GdAu2In [Fm-3m] by PBEsol+SOC → mean density of states in a window of roughly ±0.2 eV centred on E_F 0.482 states/eV per atom, largest atomic spin magnetic moment 6.752 Bohr magnetons, magnitude of the largest atomic orbital magnetic moment 0.054 Bohr magnetons
orthorhombic Ba3Sr2Ca(100) slab [Cmmm], 6.6 Å slab by r2SCAN+SOC (remark: doubtful) → mean density of states in a window of roughly ±0.2 eV centred on E_F 1.261 states/eV per atom
Sc2Ru3Al [Cmmm], (010) surface, 19.7 Å film by LDA → mean density of states in a window of roughly ±0.2 eV centred on E_F 0.975 states/eV per atom
hexagonal ZrAgAl [P-6m2] by GGA-PBEsol → mean density of states in a window of roughly ±0.2 eV centred on E_F 0.711 states/eV per atom, average electron speed at the Fermi level 3.527 10⁵ m/s, Hill-averaged shear modulus G_H 61.10 GPa, VRH Young's modulus 156.4 GPa, C11 219.1 GPa, C12 79.42 GPa
LaPdNiSb2 [P4/nmm], (100) surface, 4.6 Å film by LDA → mean density of states in a window of roughly ±0.2 eV centred on E_F 0.574 states/eV per atom
MAX-phase Mo2GaC(10-10) slab, 13.1 Å slab by HISS → mean density of states in a window of roughly ±0.2 eV centred on E_F 0.474 states/eV per atom
ZrAg4, (001) film, about 14 Å thick ({110} on the underlying cubic axes), with Au for the outermost Ag by HSE12+SOC → mean density of states in a window of roughly ±0.2 eV centred on E_F 0.364 states/eV per atom
rhombohedral Co2Pt2Ni3(11-20) slab [R3m], 3.9 Å slab by r²SCAN → mean density of states in a window of roughly ±0.2 eV centred on E_F 0.903 states/eV per atom, spin polarization near E_F -59.76 %, largest atomic spin magnetic moment 2.203 Bohr magnetons
SrZn2AlSi [I4mm], (100) surface, 6.4 Å film by r2SCAN+D3(BJ) (remark: doubtful) → mean density of states in a window of roughly ±0.2 eV centred on E_F 0.429 states/eV per atom
Ti6Pb2O [P-3m1] by LDA → mean density of states in a window of roughly ±0.2 eV centred on E_F 1.027 states/eV per atom
tetragonal PdCu4Zn5(110) slab [P4/mmm], 4.2 Å slab by HSE06 (remark: doubtful) → mean density of states in a window of roughly ±0.2 eV centred on E_F 0.305 states/eV per atom
PdAuCuSn2, (11-20) film, about 9 Å thick (on the ordered crystal's own axes), with In for the outermost Sn by GGA-PBEsol → mean density of states in a window of roughly ±0.2 eV centred on E_F 0.414 states/eV per atom